| Formula | Symmetry | Case | Functional | Result |
|---|---|---|---|---|
| Zn2SnSe4 | P-42m, tetragonal | - | r²SCAN | optical absorption threshold at 10 per micron 2.285 eV; R(589 nm) 25.81 %; index of refraction n for 589 nm light 3.024; imaginary refractive index (589 nm) 0.336; index of refraction n for 193 nm light 2.192; imaginary refractive index (193 nm) 1.962 |
| SnGe3Te4 | Pm | neutral Sn vacancy, 32-atom cell, from the pure elements | rVV10 | formation energy E_f 1.27 eV |